Simulation summary

a-Al₂O₃ (7.2 OH/nm²), reaction C3H7Cl2Si* + H* → C3H8 + Cl2Si* at a full inhibitor layer of trichloro(propyl)silane (bound by Si(nPr)Cl3 + H* → SiC3H7Cl2* + HCl; 2.7 per nm²), cell footprint 1.11 nm² | transition-state theory on r²SCAN+rVV10 (remark: this method missed its lab check on layers' densities and losses; a lower path may exist; one patch of a glass that a learned potential made; the saddle may be that of another motion; the slab has a lower form; with estimated vibrations) | log10 of the forward pre-exponential factor (in s⁻¹) at 250 °C: 12.4 | log10(kf/s⁻¹) at 250 °C: -9.7